Simulation summary

Formula & Space group & System & Theory & Remark & Result \\
\hline
Sn3GeSSe7 & P3m1 & Br substituting for Se (site 6 of 7), 1 in 21 & HSE06+D3(BJ) & - & calculated maximum gap around the Fermi energy 0.692 eV; calculated electronic gap between occupied and empty levels 0.000 eV \\
SnSrK2Cl6 & R3 & neutral point defect Sr_K (site 1 of 2), calculated in a cell of 30 atoms & DD-r²SCANH & doubtful & calculated maximum gap around the Fermi energy 3.599 eV \\